Simulation summary

When an O atom (neighbours Ga at 1.86 Å (which has 4 O), Ga at 1.94 Å (6 O), In at 2.13 Å (6 O)) in amorphous In-Ga mixed oxide with a molar In-to-Ga ratio of 1:5 (defect-free, quenched sample 8, 1 eV broadening, energy scale calibrated to ZnO's measured peak) is calculated with LAK with a full core hole on r2SCAN geometries (remark: not checked against measurements; a learned potential made the glass), the peak cross-section of the O K-edge absorption (1st of 3 peaks) is 0.81 Mb, the peak cross-section of the O K-edge absorption (2nd of 3 peaks) is 1.13 Mb and the peak cross-section of the O K-edge absorption (3rd of 3 peaks) is 0.36 Mb.
When an O atom (neighbours In at 2.10 Å (which has 4 O), In at 2.17 Å (4 O), In at 2.18 Å (6 O), In at 2.25 Å (7 O); 2.7 Å from the defect) at an O vacancy (charge 0; the missing O was bonded to 4 In; nearest metals In at 1.7 Å, In at 2.2 Å, In at 2.4 Å, In at 2.8 Å and In at 3.3 Å) in amorphous In-Ga mixed oxide with a molar In-to-Ga ratio of 3:1 (1 eV broadening, energy scale calibrated to ZnO's measured peak) is calculated with LAK with a full core hole on r2SCAN geometries (remark: not checked against measurements; a learned potential made the glass; it may ionize in a larger cell), the peak cross-section of the O K-edge absorption (1st of 3 peaks) is 0.98 Mb, the peak cross-section of the O K-edge absorption (2nd of 3 peaks) is 0.77 Mb and the peak cross-section of the O K-edge absorption (3rd of 3 peaks) is 0.62 Mb.
We ran LAK with a full core hole on r2SCAN geometries on an O atom (neighbours Zn at 2.00 Å (which has 4 O), In at 2.06 Å (4 O), In at 2.18 Å (6 O), In at 2.33 Å (6 O); 3.22 Å from the defect) at an O vacancy (charge 0; the missing O was bonded to 3 In and 1 Zn; nearest metals In at 1.8 Å, Zn at 2.4 Å, In at 2.6 Å, In at 2.7 Å and In at 3.0 Å) in amorphous In-Zn mixed oxide with a molar In-to-Zn ratio of 5:1 (1 eV broadening, energy scale calibrated to ZnO's measured peak) (remark: not checked against measurements; a learned potential made the glass; it may ionize in a larger cell) and found that its peak cross-section of the O K-edge absorption (1st of 3 peaks) is 0.96 Mb, its peak cross-section of the O K-edge absorption (2nd of 3 peaks) is 0.64 Mb and its peak cross-section of the O K-edge absorption (3rd of 3 peaks) is 0.45 Mb.
When an O atom (neighbours Ga at 1.82 Å (which has 4 O), In at 2.06 Å (6 O), In at 2.06 Å (6 O)) in amorphous In-Ga mixed oxide with a molar In-to-Ga ratio of 2:1 (defect-free, quenched sample 7, 1 eV broadening, energy scale calibrated to ZnO's measured peak) is calculated with LAK with a full core hole on r2SCAN geometries (remark: not checked against measurements; a learned potential made the glass), the peak cross-section of the O K-edge absorption (1st of 4 peaks) is 0.68 Mb, the peak cross-section of the O K-edge absorption (2nd of 4 peaks) is 0.64 Mb, the peak cross-section of the O K-edge absorption (3rd of 4 peaks) is 0.74 Mb and the peak cross-section of the O K-edge absorption (4th of 4 peaks) is 0.44 Mb.
When an O atom (neighbours Ga at 1.89 Å (which has 5 O), Zn at 2.02 Å (4 O), In at 2.04 Å (5 O)) in low-density amorphous InGaZnO4 (5.53 g/cm³) (defect-free, quenched sample 7, 1 eV broadening, energy scale calibrated to ZnO's measured peak) is calculated with LAK with a full core hole on r2SCAN geometries (remark: not checked against measurements; a learned potential made the glass), the peak cross-section of the O K-edge absorption (1st of 3 peaks) is 1.03 Mb, the peak cross-section of the O K-edge absorption (2nd of 3 peaks) is 0.61 Mb and the peak cross-section of the O K-edge absorption (3rd of 3 peaks) is 0.66 Mb.
When an O atom (neighbours Ga at 1.85 Å (which has 4 O), In at 2.10 Å (5 O), In at 2.18 Å (6 O); 3.98 Å from the defect) at an O vacancy (charge +2; the missing O was bonded to 3 Ga; nearest metals Ga at 2.0 Å, Ga at 2.2 Å, Ga at 2.3 Å, Ga at 3.2 Å and In at 3.5 Å) in amorphous In-Ga mixed oxide with a molar In-to-Ga ratio of 1:1 (1 eV broadening, energy scale calibrated to ZnO's measured peak) is calculated with LAK with a full core hole on r2SCAN geometries (remark: not checked against measurements; a learned potential made the glass), the peak cross-section of the O K-edge absorption (1st of 3 peaks) is 0.95 Mb, the peak cross-section of the O K-edge absorption (2nd of 3 peaks) is 0.84 Mb and the peak cross-section of the O K-edge absorption (3rd of 3 peaks) is 0.43 Mb.
When an O atom (neighbours Zn at 1.89 Å (which has 4 O), Zn at 1.97 Å (4 O), Zn at 1.98 Å (4 O), Zn at 2.05 Å (4 O)) in amorphous In-Zn mixed oxide with a molar In-to-Zn ratio of 1:5 (defect-free, quenched sample 5, 1 eV broadening, energy scale calibrated to ZnO's measured peak) is calculated with LAK with a full core hole on r2SCAN geometries (remark: not checked against measurements; a learned potential made the glass), the peak cross-section of the O K-edge absorption (1st of 2 peaks) is 1.11 Mb and the peak cross-section of the O K-edge absorption (2nd of 2 peaks) is 0.48 Mb.
We ran r2SCAN with half a core hole on an O atom (neighbours Ga at 1.84 Å (which has 4 O), Ga at 1.89 Å (4 O), Ga at 1.90 Å (4 O)) in amorphous phase of In-Ga-Zn-O with 1:4:1 cation stoichiometry (defect-free, quenched sample 8, 1 eV broadening, energy scale calibrated to ZnO's measured peak) (remark: not checked against measurements; a learned potential made the glass) and found that its peak cross-section of the O K-edge absorption (1st of 3 peaks) is 1.32 Mb, its peak cross-section of the O K-edge absorption (2nd of 3 peaks) is 1.21 Mb and its peak cross-section of the O K-edge absorption (3rd of 3 peaks) is 0.40 Mb.